We ran r2SCAN on H-doped Σ3 (112)[1-10] symmetric tilt grain boundary of fcc Al (most energetically favourable site, 1 impurity atom per 0.78 nm²) and found that its shortest H-Al distance from the solute is 1.75 Å, its net atomic charge of the H solute (Bader) is -1.00 e and its site volume of the H solute from Voronoi tessellation is 11.8 Å³.